{"compound": "MgScZr6Si8", "space_group": "C2", "method": "r²SCAN", "remark": "doubtful: it includes the strain energy of another functional's geometry", "enthalpy of formation [eV atom⁻¹]": -0.82}
{"compound": "α-Hg2MoO4", "system": "freestanding sheet, 2L", "method": "HSE06@PBE", "calculated band-gap energy [eV]": 3.07}
{"compound": "fcc Ni(111) slab", "system": "t_film = 9.9 Å", "method": "GGA-PBE", "magnetic moment per atom [μB per atom]": 0.67}
{"compound": "SnPtTe4(100) slab", "space_group": "C2/m", "system": "t_film = 21.9 Å", "method": "GGA-PBEsol", "N(E) within ~0.2 eV of E_F [states/eV per atom]": 0.409}